With hybrid DFT (HSE06), we obtain for a (001)-oriented surface of Y$_{6}$CoCu$_{5}$ in Immm, orthorhombic (21.6 Å film) an E$_{vac}$ − E$_{F}$ of 3.2 eV. With DFT-PBEsol, we obtain for a (110)-oriented surface of ordered MgIn$_{0.8}$Al$_{0.2}$ in P4/mmm, tetragonal (9.0 Å film) an E$_{vac}$ − E$_{F}$ of 4.0 eV. With optB88-vdW, we obtain for a (100)-oriented surface of Ti$_{2}$Si in I4/mcm, tetragonal (15.2 Å film) an E$_{vac}$ − E$_{F}$ of 3.4 eV. Calculations on a (100)-oriented surface of Pd$_{2}$Si in P4/nmm, tetragonal (5.6 Å film) with TM yield an E$_{vac}$ − E$_{F}$ of 4.6 eV. Experimentally, Pd2Si (P-62m) has a work function of 5.1 eV. Calculations on the (110) surface of Ti4Ru5Sn in P4/mmm (8.7 Å film) with hybrid DFT (HSE06) yield an E$_{vac}$ − E$_{F}$ of 4.5 eV. Calculations on a (111)-oriented surface of TaH$_{2}$ in Fm$\bar{3}$m, cubic (15.6 Å film) with TM yield an E$_{vac}$ − E$_{F}$ of 4.0 eV. With mTASK, we obtain for a (110)-oriented surface of Pd$_{8}$SbSe$_{2}$ in C2/m, monoclinic (7.7 Å film) an E$_{vac}$ − E$_{F}$ of 4.1 eV. Calculations on a (001)-oriented surface of Ta$_{2}$Pt$_{4}$Ni$_{3}$ in C2/m, monoclinic (15.1 Å film) with HISS yield an E$_{vac}$ − E$_{F}$ of 4.7 eV. Calculations on the (11-20) surface of Ba2PdCuP2 in P-6m2 (4.2 Å film) with DFT (r2SCAN) yield an E$_{vac}$ − E$_{F}$ of 2.7 eV. Calculations on a (10$\bar{1}$0)-oriented surface of SrRh$_{2}$ in P6$_{3}$/mmc, hexagonal (9.3 Å film) with DFT-PBEsol yield an E$_{vac}$ − E$_{F}$ of 2.6 eV. Calculations on a (10$\bar{1}$1)-oriented surface of Mg$_{2}$Sc$_{2}$Ag$_{3}$ in R$\bar{3}$m, rhombohedral (8.1 Å film) with hybrid DFT (HSE06) yield an E$_{vac}$ − E$_{F}$ of 3.5 eV. Calculations on a (100)-oriented surface of Rh$_{3}$Al in I4/mmm, tetragonal (7.6 Å film) with DFT (r2SCAN) yield an E$_{vac}$ − E$_{F}$ of 4.8 eV. Calculations on the (001) surface of Fe2Pt4Pd3 in C2/m (15.4 Å film) with DFT (r2SCAN) yield an E$_{vac}$ − E$_{F}$ of 4.7 eV. Calculations on a (11$\bar{2}$0)-oriented surface of Sr$_{6}$Pt$_{2}$Au in P$\bar{3}$1m, trigonal (11.1 Å film) with hybrid DFT (HSE06) yield an E$_{vac}$ − E$_{F}$ of 2.6 eV. Calculations on the (001) surface of LaRhSi2 in Cmcm (6.3 Å film) with DFT (r2SCAN) yield an E$_{vac}$ − E$_{F}$ of 3.8 eV. Calculations on the (101) surface of Ru2IrSi3 in P4/mmm (11.2 Å film) with mBEEF yield an E$_{vac}$ − E$_{F}$ of 4.8 eV. With DFT (LDA), we obtain for a (101)-oriented surface of Ti$_{4}$IrRh in P4/mmm, tetragonal (11.6 Å film) an E$_{vac}$ − E$_{F}$ of 3.6 eV. With DFT (r2SCAN), we obtain for a (010)-oriented surface of VMo$_{2}$ in Cmcm, orthorhombic (13.0 Å film) an E$_{vac}$ − E$_{F}$ of 4.6 eV. With HISS+SOC, we obtain for the (11-20) surface of InSnSb in P3m1 (6.4 Å film) (remark: doubtful) an E$_{vac}$ − E$_{F}$ of 4.1 eV. Calculations on the (110) surface of PtCuAl in F-43m (10.2 Å film) with hybrid DFT (HSE06) yield an E$_{vac}$ − E$_{F}$ of 4.3 eV. With r2SCAN+SOC, we obtain for the (100) surface of TaRuCu2 in I4/mmm (3.6 Å film) an E$_{vac}$ − E$_{F}$ of 4.3 eV. Calculations on a (001)-oriented surface of HfZn$_{2}$Ga$_{2}$ in Cmcm, orthorhombic (7.7 Å film) with DFT-PBEsol yield an E$_{vac}$ − E$_{F}$ of 4.4 eV. With GAM, we obtain for the (10-11) surface of ThSi2 in P6/mmm (10.7 Å film) an E$_{vac}$ − E$_{F}$ of 3.8 eV. With DFT (r2SCAN), we obtain for a (001)-oriented surface of filled beta-Mn-type Mo$_{3}$Pd$_{2}$N (10.2 Å film) an E$_{vac}$ − E$_{F}$ of 4.3 eV. With DFT (LDA), we obtain for a (110)-oriented surface of NbWGe$_{4}$ in C2/m, monoclinic (12.4 Å film) an E$_{vac}$ − E$_{F}$ of 4.9 eV. Calculations on a (001)-oriented surface of HfTa$_{5}$W$_{6}$ in Immm, orthorhombic (20.5 Å film) with DFT (r2SCAN) yield an E$_{vac}$ − E$_{F}$ of 4.9 eV. Calculations on a (010)-oriented surface of Ti$_{2}$WCo$_{3}$Ge$_{3}$ in Amm2, orthorhombic (15.7 Å film) with DFT (r2SCAN) (remark: doubtful) yield an E$_{vac}$ − E$_{F}$ of 3.9 eV. With DFT (r2SCAN), we obtain for a (110)-oriented surface of TiNb in P4/mmm, tetragonal (12.1 Å film) an E$_{vac}$ − E$_{F}$ of 4.7 eV. Calculations on a (001) film of Ni$_{4}$ZnO$_{5}$ (about 7 Å thick ({110} on the underlying cubic axes), with Mn for the outermost Ni) with PBEsol+SOC yield an E$_{vac}$ − E$_{F}$ of 3.8 eV. Calculations on a (11$\bar{2}$0)-oriented surface of SrPdSb in P6$_{3}$/mmc, hexagonal (4.5 Å film) with hybrid DFT (HSE06) yield an E$_{vac}$ − E$_{F}$ of 4.2 eV. Calculations on a (10-10) film of Zr6CuAs2 (about 13 Å thick (on the ordered crystal's own axes), with Hf for the outermost Zr) with optPBE-vdW yield an E$_{vac}$ − E$_{F}$ of 3.9 eV. With BLYP, we obtain for a (100)-oriented surface of Ir$_{3}$Se$_{2}$Te$_{4}$ in C2/m, monoclinic (9.7 Å film) an E$_{vac}$ − E$_{F}$ of 4.3 eV.